DFT results

r2SCAN+SOC run on trigonal Ba10(PO4)6S in P-3, electron carriers finished: Seebeck coefficient at 600 K (doping 1e+18 per cm³) = -630 μV/K, Seebeck coefficient at 600 K (doping 1e+19 per cm³) = -432 μV/K, Seebeck coefficient at 600 K (doping 1e+20 per cm³) = -238 μV/K, Seebeck coefficient at 600 K (doping 1e+21 per cm³) = -55 μV/K
HSE06+SOC run on trigonal GaGeO3 in P-31m, hole carriers finished: Seebeck coefficient at 600 K (doping 1e+18 per cm³) = 690 μV/K, Seebeck coefficient at 600 K (doping 1e+19 per cm³) = 493 μV/K, Seebeck coefficient at 600 K (doping 1e+20 per cm³) = 300 μV/K, Seebeck coefficient at 600 K (doping 1e+21 per cm³) = 138 μV/K
HSE06+SOC run on orthorhombic YAl2N3 in Cmc21, hole carriers finished: Seebeck coefficient at 600 K (doping 1e+18 per cm³) = 673 μV/K, Seebeck coefficient at 600 K (doping 1e+19 per cm³) = 475 μV/K, Seebeck coefficient at 600 K (doping 1e+20 per cm³) = 287 μV/K, Seebeck coefficient at 600 K (doping 1e+21 per cm³) = 140 μV/K
HSE06+SOC run on Pb2(BO3)Br in P321, electrons finished: Seebeck coefficient at 600 K (doping 1e+18 per cm³) = -693 μV/K, Seebeck coefficient at 600 K (doping 1e+19 per cm³) = -495 μV/K, Seebeck coefficient at 600 K (doping 1e+20 per cm³) = -300 μV/K, Seebeck coefficient at 600 K (doping 1e+21 per cm³) = -122 μV/K
r2SCAN+SOC run on CuCd2InS4 in I-42m, electrons (remark: The undoped crystal's own electrons and holes change the coefficient by 10 μV/K or more up to 10¹⁸ per cm³ at 900 K, and the second set's often at heavier doping and lower temperature too. Those values hang on the gap, and on giving electrons and holes the same relaxation time. r2SCAN usually makes a gap too narrow. HSE06 gives these bands a gap of 1.47 eV) finished: Seebeck coefficient at 600 K (doping 1e+18 per cm³) = -317 μV/K, Seebeck coefficient at 600 K (doping 1e+19 per cm³) = -146 μV/K, Seebeck coefficient at 600 K (doping 1e+20 per cm³) = -50 μV/K
HSE06+SOC run on rhombohedral silver thioaluminate in R-3m, hole carriers finished: Seebeck coefficient at 600 K (doping 1e+18 per cm³) = 707 μV/K, Seebeck coefficient at 600 K (doping 1e+19 per cm³) = 509 μV/K, Seebeck coefficient at 600 K (doping 1e+20 per cm³) = 312 μV/K, Seebeck coefficient at 600 K (doping 1e+21 per cm³) = 131 μV/K
r2SCAN+SOC run on orthorhombic MgGaRhO4 in Imma, hole carriers (remark: The undoped crystal's own electrons and holes change the coefficient by 10 μV/K or more up to 10¹⁸ per cm³ at 900 K, and the second set's often at heavier doping and lower temperature too. Those values hang on the gap, and on giving electrons and holes the same relaxation time. r2SCAN usually makes a gap too narrow. HSE06 gives these bands a gap of 2.60 eV) finished: Seebeck coefficient at 600 K (doping 1e+18 per cm³) = 672 μV/K, Seebeck coefficient at 600 K (doping 1e+19 per cm³) = 474 μV/K, Seebeck coefficient at 600 K (doping 1e+20 per cm³) = 279 μV/K, Seebeck coefficient at 600 K (doping 1e+21 per cm³) = 112 μV/K
r2SCAN+SOC run on Bi2O2(SO4) in C2/c, electrons finished: Seebeck coefficient at 600 K (doping 1e+18 per cm³) = -637 μV/K, Seebeck coefficient at 600 K (doping 1e+19 per cm³) = -439 μV/K, Seebeck coefficient at 600 K (doping 1e+20 per cm³) = -250 μV/K, Seebeck coefficient at 600 K (doping 1e+21 per cm³) = -111 μV/K
r2SCAN+SOC run on beta-K2SO4-type dibarium silicate, electron carriers finished: Seebeck coefficient at 600 K (doping 1e+18 per cm³) = -554 μV/K, Seebeck coefficient at 600 K (doping 1e+19 per cm³) = -357 μV/K, Seebeck coefficient at 600 K (doping 1e+20 per cm³) = -179 μV/K, Seebeck coefficient at 600 K (doping 1e+21 per cm³) = -100 μV/K
HSE06+SOC run on LiYMo2O8 in P-1, holes (remark: The holes are so heavy that they may hop rather than move in bands, which the calculation assumes) finished: Seebeck coefficient at 600 K (doping 1e+18 per cm³) = 811 μV/K, Seebeck coefficient at 600 K (doping 1e+19 per cm³) = 613 μV/K, Seebeck coefficient at 600 K (doping 1e+20 per cm³) = 414 μV/K, Seebeck coefficient at 600 K (doping 1e+21 per cm³) = 215 μV/K
r2SCAN+SOC run on wurtz-stannite Ag2CdSiS4, electron carriers finished: Seebeck coefficient at 600 K (doping 1e+18 per cm³) = -393 μV/K, Seebeck coefficient at 600 K (doping 1e+19 per cm³) = -205 μV/K, Seebeck coefficient at 600 K (doping 1e+20 per cm³) = -68 μV/K
r2SCAN+SOC run on Ba2ZnBiAs in P21/m, holes (remark: The undoped crystal's own electrons and holes change the coefficient by 10 μV/K or more up to 10¹⁸ per cm³ at 600 K and up to 10¹⁹ at 900 K, and the second set's often at heavier doping and lower temperature too. Those values hang on the gap, and on giving electrons and holes the same relaxation time. r2SCAN usually makes a gap too narrow. HSE06 gives these bands a gap of 0.57 eV) finished: Seebeck coefficient at 600 K (doping 1e+18 per cm³) = 250 μV/K, Seebeck coefficient at 600 K (doping 1e+19 per cm³) = 241 μV/K, Seebeck coefficient at 600 K (doping 1e+20 per cm³) = 102 μV/K